Simulation summary

amorphous SiO2 with 4.1 OH per nm², reaction O-[C6H15Si]* + HfCl4 → O-HfCl3* + [C6H15Si]Cl at a full inhibitor layer of butyl(dimethylamino)dimethylsilane (bound by SiMe2(nBu)(NMe2) + H* → SiC6H15* + C2H7N; 2.1 per nm²), 1.45 nm² cell by rev-vdW-DF2//r2SCAN+rVV10 (remark: not checked against measurements; one patch of a glass that a learned potential made; the slab has a lower form) → TS energy relative to separated reactants 1.39 eV, activation barrier from the adsorbed state 2.01 eV, reaction energy to the adsorbed products, relative to the separated reactants 0.60 eV, reaction energy including product desorption, relative to the separated reactants 0.82 eV